With DFT (r2SCAN), we obtain for Ga2AsSb(110) with a CaSi overlayer an interface energy of -0.10 J/m².
Calculations on Si(100) with a ScSi overlayer, with interfacial B with DFT (r2SCAN) yield an interface energy of 1.07 J/m².
With DFT (r2SCAN), we obtain for ZrVSi on Si(110) an interface energy of 0.82 J/m².
Calculations on GaP(100) with a TaRh3 overlayer with DFT (r2SCAN) yield an interface energy of -0.07 J/m².
With DFT (r2SCAN), we obtain for N-terminated diamond(111) with a Pd5B2 overlayer an interface energy of 4.41 J/m².
With DFT (r2SCAN), we obtain for ScSi on Si(111) an interface energy of 1.04 J/m².
With DFT (r2SCAN), we obtain for GaSb(100) with a V5Si3 overlayer an interface energy of 1.48 J/m².
Calculations on Ge(110) with a Nb2AlC overlayer with DFT (r2SCAN) yield an interface energy of 0.50 J/m².
With DFT (r2SCAN), we obtain for AlGaN2(0001) with a LaPt5 overlayer an interface energy of 1.04 J/m².
Calculations on Hf5Sn3 on 4H-SiC(0001) with DFT (r2SCAN) yield an interface energy of 1.43 J/m².
With DFT (r2SCAN), we obtain for diamond(110) with a PdCu3 overlayer an interface energy of 4.23 J/m².
Calculations on Si(100) with a NiSi overlayer, with interfacial As with DFT (r2SCAN) yield an interface energy of 1.31 J/m².
Calculations on Si(110) with a NiSi2 overlayer, with interfacial Te with DFT (r2SCAN) yield an interface energy of 1.07 J/m².
With DFT (r2SCAN), we obtain for AlN(000-1) with a Mo3S4 overlayer an interface energy of 1.88 J/m².
Calculations on H-terminated diamond(100) with a NiGe overlayer with DFT (r2SCAN) yield an interface energy of 1.67 J/m².
Calculations on GaN(10-10) with a FeZn13 overlayer with DFT (r2SCAN) yield an interface energy of 1.30 J/m².
Calculations on c-BN(110) with an YGa overlayer with DFT (r2SCAN) yield an interface energy of 3.12 J/m².
Calculations on Pd2Ge on InAlAs2(001) with DFT (r2SCAN) yield an interface energy of 0.95 J/m².
With DFT (r2SCAN), we obtain for V3Si on Si(110), with segregated Al an interface energy of 0.76 J/m².
With DFT (r2SCAN), we obtain for InGaP2(110) with a Re overlayer an interface energy of 1.39 J/m².
Calculations on Ir2P on ZnO(000-1) with DFT (r2SCAN) yield an interface energy of 1.14 J/m².
With DFT (r2SCAN), we obtain for 6H-SiC(000-1) with a ZrMo2 overlayer an interface energy of 0.52 J/m².
Calculations on InAlAs2(001) with an Ag overlayer with DFT (r2SCAN) yield an interface energy of 0.76 J/m².
Calculations on TiOs on β-Ga2O3(100) with DFT (r2SCAN) yield an interface energy of -1.42 J/m².